scalar-relativistic r2SCAN predicts that an isolated neutral Rb–Pt atom pair (lowest electronic state found, the interaction energy over the bare nuclei's repulsion) (remark: not checked against measurements; lacks spin-orbit coupling, which matters here) has an interatomic screening function at 1.1 Å separation of 0.00387, an interatomic screening function at 1.2 Å separation of 0.00265, an interatomic screening function at 1.3 Å separation of 0.00181, an interatomic screening function at 1.4 Å separation of 0.00121, an interatomic screening function at 1.5 Å separation of 0.000791 and an interatomic screening function at 1.6 Å separation of 0.000495.